First-principles data

* AgRuF7 [P21/c]: r2SCAN+rVV10 and HSE06 vibrational frequency with the highest IR intensity 531 cm^-1, integrated intensity of the strongest infrared absorption band 536 km/mol, total intensity of the IR-active modes 2822 km/mol, ωLO,max 729 cm^-1
* orthorhombic HgMgS2 [Pna21]: DFT-r2SCAN vibrational frequency with the highest IR intensity 317 cm^-1, integrated intensity of the strongest infrared absorption band 226 km/mol, total intensity of the IR-active modes 1454 km/mol, ωLO,max 391 cm^-1
* NiAsO3 [P1]: r2SCAN+U and HSE06 vibrational frequency with the highest IR intensity 693 cm^-1, integrated intensity of the strongest infrared absorption band 585 km/mol, total intensity of the IR-active modes 3044 km/mol, ωLO,max 918 cm^-1
* rhombohedral MnSrLi3N3 [R-3]: r2SCAN and HSE06 vibrational frequency with the highest IR intensity 726 cm^-1, integrated intensity of the strongest infrared absorption band 2685 km/mol, total intensity of the IR-active modes 6547 km/mol, ωLO,max 835 cm^-1
* perite (BiPbO2Cl): DFT-r2SCAN vibrational frequency with the highest IR intensity 301 cm^-1, integrated intensity of the strongest infrared absorption band 1073 km/mol, total intensity of the IR-active modes 3588 km/mol, ωLO,max 561 cm^-1
* hexagonal Mo2Se3S [P-6m2]: r2SCAN+rVV10 and r2SCAN vibrational frequency with the highest IR intensity 290 cm^-1, integrated intensity of the strongest infrared absorption band 127 km/mol, total intensity of the IR-active modes 169 km/mol, ωLO,max 455 cm^-1
* rhombohedral BaSb2B2O7 [R32]: DFT-r2SCAN vibrational frequency with the highest IR intensity 842 cm^-1, integrated intensity of the strongest infrared absorption band 6402 km/mol, total intensity of the IR-active modes 10823 km/mol, ωLO,max 1048 cm^-1
* orthorhombic Hg2MgS3 [Imm2]: r2SCAN+rVV10 and r2SCAN vibrational frequency with the highest IR intensity 203 cm^-1, integrated intensity of the strongest infrared absorption band 479 km/mol, total intensity of the IR-active modes 2230 km/mol, ωLO,max 376 cm^-1
* trigonal Mg2BaSb2 [P-3m1]: r2SCAN+rVV10 and r2SCAN vibrational frequency with the highest IR intensity 212 cm^-1, integrated intensity of the strongest infrared absorption band 785 km/mol, total intensity of the IR-active modes 1332 km/mol, ωLO,max 265 cm^-1
* orthorhombic ZrEuS3 [Pnma]: PBEsol+U vibrational frequency with the highest IR intensity 297 cm^-1, integrated intensity of the strongest infrared absorption band 937 km/mol, total intensity of the IR-active modes 5755 km/mol, ωLO,max 389 cm^-1
* monoclinic AlBa2H7 [C2/c]: DFT-r2SCAN vibrational frequency with the highest IR intensity 746 cm^-1, integrated intensity of the strongest infrared absorption band 4630 km/mol, total intensity of the IR-active modes 19468 km/mol, ωLO,max 1552 cm^-1
* tetragonal SnMnTl2Te4 [I-42m]: r2SCAN+rVV10 and PBEsol+U vibrational frequency with the highest IR intensity 165 cm^-1, integrated intensity of the strongest infrared absorption band 466 km/mol, total intensity of the IR-active modes 1240 km/mol, ωLO,max 203 cm^-1
* half-Heusler IrTiSb [F-43m]: DFT-r2SCAN vibrational frequency with the highest IR intensity 229 cm^-1, integrated intensity of the strongest infrared absorption band 654 km/mol, total intensity of the IR-active modes 1220 km/mol, ωLO,max 264 cm^-1
* GeAs2 [Pbam]: r2SCAN+rVV10 and r2SCAN vibrational frequency with the highest IR intensity 262 cm^-1, integrated intensity of the strongest infrared absorption band 71.1 km/mol, total intensity of the IR-active modes 164 km/mol, ωLO,max 300 cm^-1
* CsH3P2O7·H2O [P-1]: DFT-r2SCAN vibrational frequency with the highest IR intensity 2426 cm^-1, integrated intensity of the strongest infrared absorption band 5062 km/mol, total intensity of the IR-active modes 21157 km/mol, ωLO,max 3738 cm^-1
* rhombohedral Pt3Sr2O8 [R-3m]: DFT-r2SCAN vibrational frequency with the highest IR intensity 511 cm^-1, integrated intensity of the strongest infrared absorption band 4150 km/mol, total intensity of the IR-active modes 6770 km/mol, ωLO,max 658 cm^-1
* monoclinic ZnSbF5 [P21/c]: DFT-r2SCAN vibrational frequency with the highest IR intensity 413 cm^-1, integrated intensity of the strongest infrared absorption band 321 km/mol, total intensity of the IR-active modes 2393 km/mol, ωLO,max 571 cm^-1
* FeKCs2F6 double perovskite: r2SCAN+U and HSE06 vibrational frequency with the highest IR intensity 450 cm^-1, integrated intensity of the strongest infrared absorption band 1286 km/mol, total intensity of the IR-active modes 2120 km/mol, ωLO,max 514 cm^-1
* Mg2MoO4 [P4122]: r2SCAN+U and HSE06 vibrational frequency with the highest IR intensity 434 cm^-1, integrated intensity of the strongest infrared absorption band 994 km/mol, total intensity of the IR-active modes 5261 km/mol, ωLO,max 754 cm^-1
* tetragonal In2Ba2O5 [I-42m]: DFT-r2SCAN vibrational frequency with the highest IR intensity 557 cm^-1, integrated intensity of the strongest infrared absorption band 1216 km/mol, total intensity of the IR-active modes 5896 km/mol, ωLO,max 714 cm^-1
* skippenite (Bi2TeSe2) [R-3m]: r2SCAN+rVV10 and r2SCAN vibrational frequency with the highest IR intensity 65 cm^-1, integrated intensity of the strongest infrared absorption band 1927 km/mol, total intensity of the IR-active modes 2644 km/mol, ωLO,max 166 cm^-1
* KInBr3 [P-3]: r2SCAN+rVV10 and r2SCAN vibrational frequency with the highest IR intensity 186 cm^-1, integrated intensity of the strongest infrared absorption band 108 km/mol, total intensity of the IR-active modes 459 km/mol, ωLO,max 243 cm^-1
* GaAl2As3 [Cc]: DFT-r2SCAN vibrational frequency with the highest IR intensity 357 cm^-1, integrated intensity of the strongest infrared absorption band 496 km/mol, total intensity of the IR-active modes 1749 km/mol, ωLO,max 386 cm^-1
* orthorhombic La3SiN4F [Pnma]: DFT-r2SCAN vibrational frequency with the highest IR intensity 827 cm^-1, integrated intensity of the strongest infrared absorption band 1680 km/mol, total intensity of the IR-active modes 11721 km/mol, ωLO,max 899 cm^-1